Calculated properties

crystal; space group; system; functional; remark; result
diamond (carbon); -; Na(C) defect, charge -2, spin 1/2, about C3v symmetry, nucleus: C with 3 C at 1.47 Å and 1 Na at 1.86 Å, with the most spin; r2SCAN on HSE06 geometries; -; Voronoi atomic spin population ρ 0.587 electrons
InP (indium phosphide); -; Ga(P) defect, charge -1, spin 1/2, about C1 symmetry, nucleus: P with 4 In at 2.55 to 2.62 Å, 4.09 Å from the atom with the most spin; DD-PBE0 on HSE06 geometries; -; Voronoi atomic spin population ρ 0.054 electrons
monoclinic hafnia; P2₁/c, monoclinic; (In(Hf)–Si(Hf)) defect complex, charge 0, spin 1/2, about C1 symmetry, nucleus: Si with 5 O at 1.67 to 1.84 Å, part of the defect, 1.73 Å from the atom with the most spin; HSE06; a lower, rearranged state exists; "Voronoi atomic spin population ρ -0.004 electrons; s contribution to the site's PAW-sphere spin magnetisation -0.002 electrons; integrated p spin density inside the atomic PAW sphere -0.004 electrons; d-projected spin magnetization within the atom's PAW sphere 0.001 electrons"
hexagonal lanthana; P3̄m1, trigonal; (Ge(La)–Y(La)) defect complex, charge 0, spin 1/2, about Cs symmetry, nucleus: La with 7 O at 2.38 to 2.78 Å, 3.93 Å from the atom with the most spin, mean of 2 alike; DD-PBE0 on HSE06 geometries; this charge is never the stable one; Voronoi atomic spin population ρ 0.005 electrons
baddeleyite (zirconium dioxide); -; (Hf(Zr)–Ti(Zr)) defect complex, charge -1, spin 1/2, about C1 symmetry, nucleus: Ti with 7 O at 2.03 to 2.34 Å, part of the defect and with the most spin; r2SCAN on HSE06 geometries; -; Voronoi atomic spin population ρ 0.870 electrons
HfZrO₄ (HZO); Pc, monoclinic; (La(Zr)–Y(Hf)) defect complex, polar orthorhombic phase, Hf and Zr in alternate (001) planes, charge -1, spin 1/2, about C1 symmetry, nucleus: Hf with 7 O at 2.02 to 2.27 Å, 4.01 Å from the atom with the most spin; PBEsol on HSE06 geometries; this charge is never the stable one; Voronoi atomic spin population ρ 0.008 electrons
β-silicon nitride; P6₃/m, hexagonal; Tc(Si) defect, charge -2, spin 1/2, about C1 symmetry, nucleus: Si with 4 N at 1.65 to 1.77 Å, 3.06 Å from the atom with the most spin; PBEsol on HSE06 geometries; -; Voronoi atomic spin population ρ 0.019 electrons
hafnon (hafnium silicate); -; Sn(Hf) defect, charge +1, spin 1/2, about C1 symmetry, nucleus: Sn with 7 O at 2.04 to 2.22 Å, part of the defect, 2.81 Å from the atom with the most spin; DD-PBE0 on HSE06 geometries; -; Voronoi atomic spin population ρ -0.002 electrons
4H-SiC; P63mc; P on C's site next to Ti on Si's site, 4H polytype, charge 0, spin 1/2, on the quasi-cubic site of C and the quasi-cubic site of Si, about Cs symmetry, nucleus: Si with 4 C at 1.83 to 1.90 Å, 3.23 Å from the atom with the most spin, mean of 2 alike; r2SCAN on HSE06 geometries; not fully relaxed; Voronoi atomic spin population ρ 0.007 electrons
diamond cubic Si; Fd-3m; Au on Si's site next to interstitial Cr, charge +1, spin 1, about C3v symmetry, nucleus: Si with 3 Si at 2.35 to 2.40 Å, 1 Au at 2.49 Å and 1 Cr at 2.72 Å, 2.72 Å from the atom with the most spin, mean of 3 alike; r2SCAN on HSE06 geometries; may be spin-contaminated; Voronoi atomic spin population ρ -0.156 electrons
theta-aluminum oxide; -; (Mg(Al)–Hᵢ) defect complex, charge -1, spin 1/2, on the Al site with 6 O at a mean 1.93 Å, about C1 symmetry, nucleus: Al with 4 O at 1.77 to 1.79 Å and 1 H at 1.99 Å, 1.99 Å from the atom with the most spin; DD-PBE0 on HSE06 geometries; this charge is never the stable one; Voronoi atomic spin population ρ 0.036 electrons
low quartz (silica); -; (S(O)–V(O)) defect complex, charge +1, spin 1/2, about C1 symmetry, nucleus: S with 2 Si at 2.10 Å, part of the defect, 2.1 Å from the atom with the most spin; HSE06; this charge is never the stable one; "Voronoi atomic spin population ρ 0.105 electrons; s contribution to the site's PAW-sphere spin magnetisation 0.013 electrons; integrated p spin density inside the atomic PAW sphere 0.062 electrons; d-projected spin magnetization within the atom's PAW sphere 0.004 electrons"
monoclinic gallium(III) oxide; -; Sr(Ga) defect, charge +2, spin 3/2, on the Ga site with 6 O at a mean 2.00 Å, about Cs symmetry, nucleus: Ga with 4 O at 1.81 to 1.87 Å, 3.89 Å from the atom with the most spin, mean of 2 alike; PBEsol on HSE06 geometries; "a lower, rearranged state exists; a state with opposed spins is lower; the ground state is unsure"; Voronoi atomic spin population ρ -0.001 electrons
AlN (aluminum nitride); -; (Hf(Al)–Zn(Al)) defect complex, charge -1, spin 1/2, about Cs symmetry, nucleus: Zn with 4 N at 2.00 to 2.05 Å, part of the defect, 3.05 Å from the atom with the most spin; r2SCAN on HSE06 geometries; -; Voronoi atomic spin population ρ 0.000 electrons
cubic Y2O3; Ia-3; Ge on Y's site next to Hf on Y's site, charge -1, spin 1/2, on the Y site with 6 O at a mean 2.28 Å and the Y site with 6 O at a mean 2.28 Å, about C1 symmetry, nucleus: Hf with 6 O at 1.97 to 2.22 Å, part of the defect, 3.86 Å from the atom with the most spin; DD-PBE0 on HSE06 geometries; -; Voronoi atomic spin population ρ -0.001 electrons
rutile tin dioxide; -; (In(Sn)–Nb(Sn)) defect complex, charge +1, spin 1/2, about Cs symmetry, nucleus: Sn with 6 O at 1.99 to 2.16 Å, 2.16 Å from the atom with the most spin; HSE06; -; "Voronoi atomic spin population ρ -0.006 electrons; s contribution to the site's PAW-sphere spin magnetisation -0.003 electrons; integrated p spin density inside the atomic PAW sphere -0.006 electrons; d-projected spin magnetization within the atom's PAW sphere -0.003 electrons; f-electron spin density integrated over the atomic PAW sphere 0.001 electrons"